DFT results

According to PBEsol on HSE06 geometries, Ag on C's site in C [Fd-3m] (charge +1, spin 1, about C3v symmetry, nucleus: C with 3 C at 1.48 to 1.51 Å and 1 Ag at 1.89 Å, with the most spin, mean of 3 alike) has an isotropic ¹³C hyperfine coupling a of 14.4 MHz, an axial ¹³C hyperfine coupling b (A∥ = a + 2b) of 20.8 MHz and a net spin on the atom (in its Voronoi cell) of 0.337 electrons.
According to DD-PBE0 on HSE06 geometries, Co on Si's site in 3C-SiC [F-43m] (3C polytype, charge 0, spin 1/2, about Cs symmetry, nucleus: C with 3 Si at 1.87 to 1.90 Å and 1 Co at 1.93 Å, 1.93 Å from the atom with the most spin, mean of 2 alike) has an isotropic ¹³C hyperfine coupling a of -23.8 MHz, an axial ¹³C hyperfine coupling b (A∥ = a + 2b) of -8.06 MHz and a net spin on the atom (in its Voronoi cell) of -0.074 electrons.